First-principles data

When the (114) surface of Ti3Be2Si3 in Cmcm is calculated with DFT-r2SCAN, the WF is 4.48 eV. We ran DFT-r2SCAN on the (11-20) surface of ZrTi3 in P63/mmc and found that its WF is 3.41 eV. We ran DFT-r2SCAN on the (100) surface of Mn2Fe5Al in I4/mmm and found that its WF is 4.10 eV. We ran DFT-r2SCAN on the orthorhombic MnAlGe (010) surface in Fdd2 and found that its WF is 4.09 eV. When the orthorhombic La2GdO3 (150) surface in Immm is calculated with DFT-r2SCAN, the WF is 2.74 eV. We ran DFT-r2SCAN on the orthorhombic ScNi4Si (221) surface in Cmmm (spin polarisation off) and found that its WF is 4.18 eV. When the hexagonal ThCu2Sn (10-12) surface in P63/mmc is calculated with DFT-r2SCAN, the WF is 3.65 eV. We ran DFT-r2SCAN on the orthorhombic Rh2InSi (011) surface in Pnma and found that its WF is 4.64 eV. We ran DFT (LDA) on the A15 Mo3Ir (110) surface and found that its WF is 4.59 eV. When the orthorhombic MnAl3 (001) surface in Cmcm is calculated with DFT-r2SCAN, the WF is 4.42 eV. When the cubic NiSn2 (331) surface in Fm-3m (spin polarisation off) is calculated with DFT-r2SCAN, the WF is 4.41 eV. When the (11-22) surface of MnFe4Ga in P-3m1 is calculated with DFT-r2SCAN, the WF is 3.98 eV. We ran DFT-r2SCAN on the tetragonal Ce2Rh4Pt2B (112) surface in P4/mmm and found that its WF is 4.13 eV. When the (40-1) surface of HfNb6Mo2 in C2/m is calculated with DFT-r2SCAN, the WF is 3.75 eV. We ran DFT-r2SCAN on the cubic Y12Ni6Pb (411) surface in Im-3 and found that its WF is 3.00 eV. When the orthorhombic BaIn2 (013) surface in Imma is calculated with DFT-r2SCAN, the WF is 2.17 eV. When the rhombohedral Bi8S3 (01-15) surface in R-3m is calculated with r2SCAN+rVV10, the WF is 4.08 eV. We ran DFT-r2SCAN on the tetragonal BaGdSb (001) surface in P4/nmm and found that its WF is 2.10 eV. When the (010) surface of Hf3Zn5 in Cmcm is calculated with DFT-r2SCAN, the WF is 4.52 eV. When the hexagonal NaBC (0001) surface in P63/mmc is calculated with DFT-r2SCAN, the WF is 2.98 eV. When the monoclinic GdNi2B2 (021) surface in C2/c is calculated with DFT-r2SCAN, the WF is 3.90 eV. When the CrB-type MnB (130) surface is calculated with DFT-r2SCAN, the WF is 4.44 eV. We ran DFT-r2SCAN on the cubic HfZn (210) surface in Pm-3m and found that its WF is 4.07 eV. We ran r2SCAN+rVV10 on the orthorhombic KCuSe2 (011) surface in Pmmm and found that its WF is 4.63 eV.